crystal; space group; system; functional; surface formation energy [J/m^2]
silver metaborate(110) slab; I-42d; slab thickness = 4.9 Å; SevenNet-l3i5 (machine-learned potential); 0.0